First-principles data

RuTaN(100) slab (P4/nmm, #129), 6.0 Å film by PET-OMat-S (machine-learned potential) => specific surface energy 2.56 J/m²
MoTiGe2Si2(100) slab (C2, #5), 8.4 Å film by PBEsol (remark: doubtful: it includes the strain energy of another functional's geometry) => specific surface energy 1.76 J/m²
B20 NiSi(001) slab, 6.7 Å film by r2SCAN+rVV10 (remark: doubtful: it includes the strain energy of another functional's geometry) => specific surface energy 1.22 J/m²
SnC(11-20) slab (P3m1, #156), 3.6 Å film by LDA (remark: doubtful: it includes the strain energy of another functional's geometry) => specific surface energy 1.01 J/m²
Cu2ThSi2(100) slab (P4/nmm, #129), 8.2 Å film by r2SCAN+SOC (remark: doubtful: it includes the strain energy of another functional's geometry) => specific surface energy 1.52 J/m²
rutile WO2(100) slab, 12.5 Å film by r2SCAN => specific surface energy 1.78 J/m²
PdNiGe (Pmn21), (100) surface, 5.9 Å film by PBEsol => specific surface energy 1.58 J/m²
ScTaGa2Si2 (C2), (100) surface, 6.7 Å film by PET-OMAD-S (machine-learned potential) (remark: doubtful: the cell's symmetry or starting geometry may have kept it from a lower structure) => specific surface energy 1.40 J/m²
β1-ZnNi(110) slab, 11.3 Å film by LDA (remark: doubtful: it includes the strain energy of another functional's geometry) => specific surface energy 2.64 J/m²
cubic BP(110) slab, 6.4 Å film by LDA => specific surface energy 2.38 J/m²
ThNiIn (P-62m), (10-10) surface, 6.3 Å film by MACE-MPA-0 (machine-learned potential) => specific surface energy 1.24 J/m²
NiAs-type BiRh(10-10) slab (P6_3/mmc, #194), 3.6 Å film by PBE => specific surface energy 0.91 J/m²